Computed values

Fe-Rh-Pd compound Fe$_4$RhPd$_4$ (I4/mmm); r²SCAN; average volume per atom: 13.8 Å³/atom
Mg-Y-Zn compound MgY$_3$Zn$_4$ (R$\bar{3}$m), manganese incorporated on the magnesium sublattice, 1 in 4; r²SCAN; density of states within about 0.4 eV of the Fermi energy: 0.578 states/eV per atom; degree of spin polarisation around E$_F$: -0.98 %; total spin magnetic moment of the cell: 4.353 μB; maximum local spin moment: 4.471 μB
V-Sn compound V$_7$Sn (I4/mmm), (100) face, 6.4 Å film; r2SCAN+SOC (remark: doubtful: it includes the strain energy of another functional's geometry); surface energy γ: 2.45 J m⁻²
hafnium iridium silicide HfIr$_6$Si$_4$ (P$\bar{6}$m2); r²SCAN; a: 6.962 angstrom; c lattice constant: 3.762 angstrom
Ba-Ir-In compound BaIrIn$_2$ (Cmcm); LDA; theoretical E$_{gap}$: 0.00 eV
Nb-Mo compound NbMo$_7$ (R$\bar{3}$m), neutral niobium vacancy, 32-atom cell; HSE; density of states within about 0.4 eV of the Fermi energy: 0.458 states/eV per atom
Sc2CoGa (Fm-3m), neutral Sc-on-Ga antisite, 32-atom cell; LDA (VWN) (remark: not the ground state); density of states within about 0.4 eV of the Fermi energy: 0.847 states/eV per atom; total spin magnetic moment of the cell: 0.001 μB; maximum local spin moment: 0.000 μB
zirconium tantalum aluminum carbide Zr$_3$TaAl$_2$C$_2$ (Cm); SevenNet-0 (machine-learned potential); average volume per atom: 16.8 Å³/atom
Y8As3PS4 (R-3m), neutral As-on-S antisite (site 2 of 2), 32-atom cell; r²SCAN; density of states within about 0.4 eV of the Fermi energy: 0.293 states/eV per atom
YInSe3 (R3c), (11-20) surface, 3.5 Å film; vdW-DF-C09; theoretical minimum direct energy gap: 1.076 eV
cesium lead fluoride CsPb$_2$F$_5$ (I4/mmm), (100) face, 11.8 Å film; r²SCAN (remark: doubtful: the cell's symmetry or starting geometry may have kept it from a lower structure); ionization energy: 5.21 eV
Y$_2$H$_2$ClI$_3$ (P3m1), selenium incorporated on the chlorine sublattice, 1 in 4; HSE06+D3(BJ) (remark: doubtful: the cell isn't fully relaxed); substitution energy: 2.98 eV
Ge$_6$SiC (P1), neutral carbon vacancy, 32-atom cell, from the pure elements; AM05 (remark: doubtful: it includes the strain energy of another functional's geometry); energy of formation: -1.70 eV
In2SbBi (I-42d), neutral In-on-Bi antisite, 32-atom cell; r²SCAN; avg. 1NN radial relaxation around the defect (+ outward, − inward): -0.047 angstrom; largest host-atom relaxation distance: 0.075 angstrom
Mg-Ta-Pt compound Mg$_2$TaPt$_3$ (P4/mmm), (101) face, 11.1 Å film; HSE; theoretical E$_{gap}$: 0.00 eV
Ir-Co-Ni compound IrCo$_4$Ni$_3$ (P3m1), (11$\bar{2}$0) face, 3.8 Å film; MACE-MPA-0 (machine-learned potential); surface energy γ: 2.41 J m⁻²
scandium bismuth oxide Sc$_2$BiO (P4/nmm), neutral oxygen vacancy, 32-atom cell; HSE; density of states within about 0.4 eV of the Fermi energy: 0.378 states/eV per atom
niobium gallium nitride Nb$_2$GaN (P6$_3$/mmc), neutral boron in an interstitial position, 32-atom cell, from the pure elements; GGA-PBEsol; energy of formation: 0.87 eV
Mo-Pt-Cu compound MoPt$_3$Cu$_2$ (P4/mmm); OFR2; density of states within about 0.2 eV of the Fermi energy: 0.618 states/eV per atom
ordered CdS$_{0.2}$Se$_{0.6}$Te$_{0.2}$ (Cm), neutral selenium vacancy (site 2 of 3), 30-atom cell; HSE; avg. 1NN radial relaxation around the defect (+ outward, − inward): -0.278 angstrom; largest host-atom relaxation distance: 0.659 angstrom
ordered Si$_{0.5}$Ge$_{0.1}$Sn$_{0.4}$ (Imm2), neutral tin antisite on the silicon site (site 5 of 5), 30-atom cell, from the pure elements; HSE (remark: doubtful: it includes the strain energy of another functional's geometry); energy of formation: -0.05 eV
Nb4AgAu11 (Amm2), middle pair; GGA-PBEsol; density of states within about 0.4 eV of the Fermi energy: 0.541 states/eV per atom; pairwise interaction energy ΔE$_{int}$ (positive = repulsive): -0.009 eV
Be2HgZn3S6 (C2); HSE; a: 11.80 angstrom; cell length b: 5.321 angstrom; c lattice constant: 7.492 angstrom; crystal density: 4.508 g/cm^3; mean nearest-neighbour (NN) spacing: 2.205 angstrom; conventional unit-cell parameter β: 108.1 °
hafnium tin sulfide Hf$_3$SnS$_8$ (P2/m); rVV10; a: 5.870 angstrom; cell length b: 3.681 angstrom; c lattice constant: 12.84 angstrom